DFT results

Au-Ti-Al compound Au2TiAl [P4/mmm, tetragonal] by r2SCAN → crystallographic density Dx 11.81 g/cm3, average nearest-neighbor distance 2.757 Å, a-axis length 3.050 Å, c-axis length 7.081 Å, average nearest-neighbor distance at the 14-coordinate Ti site 3.013 Å
CsPbInCl6 (cesium lead indium chloride) [P312, trigonal], under uniaxial strain of -2.4% in the [11-20] direction by HSE06 → crystallographic density Dx 3.271 g/cm3, average nearest-neighbor distance 2.685 Å, min. Pb–1NN distance 2.886 Å, maximum distance from Pb to its first-shell neighbors 2.925 Å, mean lateral strain ε_lat 1.053 %
ordered SnS0.6Se0.4 [C2/m, monoclinic] by r2SCAN → crystallographic density Dx 5.500 g/cm3, average nearest-neighbor distance 2.890 Å, a-axis length 13.78 Å, length of lattice vector b 4.167 Å, c-axis length 10.23 Å, conventional-cell β 119.4 °
Zr-Fe-Rh compound Zr3FeRh2 [P4/mmm, tetragonal] by r2SCAN → crystallographic density Dx 8.562 g/cm3, average nearest-neighbor distance 2.793 Å, a-axis length 3.263 Å, c-axis length 9.752 Å, average nearest-neighbor distance at the 14-coordinate Zr site 3.010 Å
Tl2TeS4 [I4/m, tetragonal] by r2SCAN → crystallographic density Dx 5.642 g/cm3, average nearest-neighbor distance 2.596 Å, a-axis length 7.457 Å, c-axis length 7.035 Å, average distance d_avg from Tl to the 4 nearest atoms 2.580 Å
ScYS3 (scandium yttrium sulfide) [R3c, rhombohedral] by r2SCAN → crystallographic density Dx 3.309 g/cm3, average nearest-neighbor distance 2.587 Å, a-axis length 6.686 Å, c-axis length 17.89 Å, average nearest-neighbor distance at the 6-coordinate Y site 2.741 Å [measured: ScYS3 (orthorhombic, Pna21): density = 3.63 g/cm³ (single crystal, X-ray density)]
Ti4AsSiN2 [P-6m2, hexagonal] by r2SCAN → crystallographic density Dx 5.312 g/cm3, average nearest-neighbor distance 2.237 Å, a-axis length 3.092 Å, c-axis length 12.17 Å, average nearest-neighbor distance at the 12-coordinate As site 2.838 Å
Rb3Br2Cl [Cmcm] by r2SCAN → crystallographic density Dx 3.149 g/cm3, average nearest-neighbor distance 3.383 Å, a-axis length 14.14 Å, length of lattice vector b 8.140 Å, c-axis length 8.277 Å, average nearest-neighbor distance at the 6-coordinate Rb site 3.417 Å
Ta2GeC [R3m, rhombohedral] by r2SCAN → crystallographic density Dx 13.16 g/cm3, average nearest-neighbor distance 2.322 Å, a-axis length 3.227 Å, c-axis length 18.74 Å, average nearest-neighbor distance at the 12-coordinate Ge site 2.954 Å
Cs3NbO4 [Imm2] by PBEsol → crystallographic density Dx 4.521 g/cm3, average nearest-neighbor distance 2.198 Å, a-axis length 6.530 Å, length of lattice vector b 8.993 Å, c-axis length 6.950 Å, mean distance between the Cs site and its first-shell neighbors 2.929 Å
Sn2CdO2Cl2 [C2/m, monoclinic] by r²SCAN+rVV10 → crystallographic density Dx 5.098 g/cm3, average nearest-neighbor distance 2.313 Å, a-axis length 12.52 Å, length of lattice vector b 3.641 Å, c-axis length 8.002 Å, conventional-cell β 126.1 °
In3AlAsP3 [Pmm2] by HSE06 → crystallographic density Dx 4.493 g/cm3, average nearest-neighbor distance 2.472 Å, a-axis length 4.137 Å, length of lattice vector b 8.247 Å, c-axis length 5.842 Å, average distance d_avg from P to the 4 nearest atoms 2.524 Å
ordered ZnSe0.5Te0.5 [P4/mmm, tetragonal] by r2SCAN → crystallographic density Dx 6.599 g/cm3, average nearest-neighbor distance 2.764 Å, a-axis length 3.909 Å, c-axis length 5.556 Å, average nearest-neighbor distance at the 6-coordinate Zn site 2.769 Å
In3BAsSb3 [Pm, monoclinic] by r2SCAN → crystallographic density Dx 5.694 g/cm3, average nearest-neighbor distance 2.506 Å, a-axis length 7.541 Å, length of lattice vector b 4.318 Å, c-axis length 7.590 Å, conventional-cell β 110.2 °
Mg-La-Pd compound MgLaPd2 [P4/mmm, tetragonal] by r2SCAN → crystallographic density Dx 7.719 g/cm3, average nearest-neighbor distance 2.901 Å, a-axis length 3.449 Å, c-axis length 6.802 Å, average nearest-neighbor distance at the 14-coordinate Mg site 3.082 Å
Hf2O (hafnium oxide) [P-3m1, trigonal] by r2SCAN → crystallographic density Dx 13.62 g/cm3, average nearest-neighbor distance 2.299 Å, a-axis length 3.197 Å, c-axis length 5.137 Å, average nearest-neighbor distance at the 3-coordinate Hf site 2.299 Å
La2RuRhGe2 (lanthanum ruthenium rhodium germanide) [P-4m2, tetragonal] by PBEsol → crystallographic density Dx 8.171 g/cm3, average nearest-neighbor distance 2.701 Å, a-axis length 4.227 Å, c-axis length 7.133 Å, average nearest-neighbor distance at the 8-coordinate La site 3.106 Å
NaPN2 [Fd-3m, cubic] by HSE06 → crystallographic density Dx 2.759 g/cm3, average nearest-neighbor distance 1.951 Å, a-axis length 7.335 Å, average nearest-neighbor distance at the 20-coordinate Na site 3.095 Å
CsCl-type AuMg, (001) in-plane biaxial strain of +2.25% by r2SCAN → crystallographic density Dx 10.37 g/cm3, average nearest-neighbor distance 2.846 Å, min. Au–1NN distance 2.846 Å, maximum distance from Au to its first-shell neighbors 2.846 Å, strain component in the direction normal to (001) -3.181 %
Ni-Au-Ga compound NiAu2Ga [Pmmm, orthorhombic] by r2SCAN → crystallographic density Dx 14.27 g/cm3, average nearest-neighbor distance 2.720 Å, a-axis length 3.066 Å, length of lattice vector b 3.577 Å, c-axis length 5.541 Å, average nearest-neighbor distance at the 12-coordinate Ga site 2.805 Å
AlVCl6 (aluminum vanadium chloride) [R-3, rhombohedral] by r2SCAN → crystallographic density Dx 2.887 g/cm3, average nearest-neighbor distance 2.345 Å, a-axis length 5.994 Å, c-axis length 16.11 Å, average distance d_avg from V to the 6 nearest atoms 2.396 Å, average distance d_avg from Al to the 6 nearest atoms 2.337 Å
K2CaZnF6 (potassium calcium zinc fluoride) [Fm-3m, cubic] by r2SCAN → crystallographic density Dx 3.280 g/cm3, average nearest-neighbor distance 2.232 Å, a-axis length 8.447 Å, average nearest-neighbor distance at the 12-coordinate K site 2.988 Å
beta-niobium subnitride by r2SCAN → crystallographic density Dx 8.210 g/cm3, average nearest-neighbor distance 2.160 Å, a-axis length 5.302 Å, c-axis length 4.980 Å, average nearest-neighbor distance at the 3-coordinate Nb site 2.164 Å [measured: a = 5.267, c = 4.988 Å (β); Nb2N (hexagonal close-packed, P63/mmc): density = 8.31 g/cm³]
ordered TiSe0.5S0.5 [Imma, orthorhombic] by PBEsol → crystallographic density Dx 5.162 g/cm3, average nearest-neighbor distance 2.479 Å, a-axis length 4.670 Å, length of lattice vector b 4.685 Å, c-axis length 12.16 Å, average nearest-neighbor distance at the 10-coordinate Ti site 2.751 Å